With DFT-r2SCAN, we obtain for chlorine atom replacing aluminum at the Σ3 [1-10](111) symmetric tilt grain boundary in RhAl of CsCl type (replacing Al at the most compressed boundary site, coverage of one solute atom per 0.61 nm²) (remark: not checked against measurements; the solute relaxes over 1 Å off that site) a segregation energy from a substitutional site in bulk RhAl (negative if bound) of -0.53 eV.